compound  space group  system  theory  volume [Å3/atom]
Al2 As3 In4 N3  Cm, No. 8  -  DFT (PBE)  20.1
Au1 Bi1 S1 Se1  R3m, No. 160  3 GPa  SevenNet-0 (machine-learned potential)  28.6